Computed values

* Si dangling bond (three C back-bonds) near the nitrided SiO2/4H-SiC(0001) and (000-1) interfaces, 0.7 Å into the 4H-SiC from interface 1, the Si face, (0001), of 4H-SiC against nitrided SiO2, total charge 0, reaction: Si-H + NH3 → Si-NH2 + H2: r²SCAN+rVV10 (remark: one path at one site in one model; an end point may not be fully relaxed; not checked against measurements) forward energy barrier 0.54 eV, reverse reaction barrier 0.19 eV, ΔE_rxn 0.35 eV
* •Si≡O_3 centre near the Si(111)/SiO2 interface (model 2), 1.2 Å into the amorphous SiO2 from interface 1, total charge 0, reaction: Si• + H2 → Si-H + H: RPBE (remark: one path at one site in one model; the same calculation in HSE06 missed its lab check) forward energy barrier 0.54 eV, reverse reaction barrier 0.05 eV, ΔE_rxn 0.49 eV
* SiO2 on Si0.75Ge0.25(110) strained to Si, Si dangling bond (backed by three Si, a centre of the Pb family) near the interface, 0.9 Å into the Si0.75Ge0.25 from interface 1, total charge 0, reaction: Si-H + HF → Si-F + H2: HSE06 hybrid DFT (remark: one path at one site in one model; not checked against measurements) forward energy barrier 1.70 eV, reverse reaction barrier 2.26 eV, ΔE_rxn -0.56 eV